Compound & System & Functional & Remark & Result \\
\hline
gaseous Ga(C5Me5)Me2 & name: dimethyl(pentamethylcyclopentadienyl)gallium & B2GP-PLYP-D3(BJ)//ωB97X-D3(BJ) & not checked against measurements & vertical ionisation energy (VIE) 7.31 eV; adiabatic ionisation energy to the rearranged cation 6.82 eV; adiabatic EA (anion rearranges during geometry optimization) 0.05 eV; vertical photodetachment energy of the anion in its rearranged form 1.00 eV \\
gaseous SeO2Cl & name: chlorodioxoselenium & r²SCAN-D4//ωB97X-D3(BJ) & not checked against measurements & vertical ionisation energy (VIE) 11.23 eV; adiabatic ionisation energy to the rearranged cation 9.90 eV; EA (vertical) 3.67 eV; vertical detachment energy (VDE) of the anion 4.54 eV \\